Calculations on an F atom (bonded to C) of gaseous fluoromethane (CH3F) (isolated molecule) with r²SCAN ΔSCF on r²SCAN+rVV10 geometries yield a F 1s BE (vs. E_vac, one-point calibration to experiment) of 692.85 eV, a F 1s BE shift (reference: F attached to H in HF vapor) of -1.46 eV, an initial-state contribution to the F 1s core-level shift relative to F bonded to H in gas-phase HF of -0.36 eV and a F 1s BE shift due to final-state effects, referenced to F bound to H in HF vapor of -1.10 eV.

With r²SCAN ΔSCF on r²SCAN+rVV10 geometries, we obtain for an F atom (bonded to Ta, and to Ru of the surface) of intact adsorbed TaF5 on Ru(0001), with a quarter layer of O in hcp hollows (2×2) (coverage 0.99 per nm²) (remark: its lab check passed, but had no case like this) a F 1s BE (vs. EF, one-point calibration to experiment) of 684.57 eV.

With PBEsol ΔSCF on r²SCAN+rVV10 geometries, we obtain for an F atom (bonded to 2 W of the surface; one of 2 alike) of reacted hexafluorobutadiene (split into 3 × F (on W) and C4F3 (on W)) on clean (110) surface of tungsten (adsorbed at an areal density of 0.88/nm²) (remark: its lab check passed, but had no case like this; other products may be lower) a F 1s BE (vs. EF, one-point calibration to experiment) of 684.29 eV.

Calculations on an F atom (bonded to Mo) of intact adsorbed MoF6 on bare C54-TiSi2(001) (coverage 0.64 per nm²) with r²SCAN ΔSCF on r²SCAN+rVV10 geometries (remark: its lab check passed, but had no case like this; the thin slab distorts; the surface is metastable, as it has a lower form; partly dissociated, with a bond stretched by over 18%; at best metastable, as a reacted form is lower; a bond of the surface opens) yield a F 1s BE (vs. EF, one-point calibration to experiment) of 683.50 eV.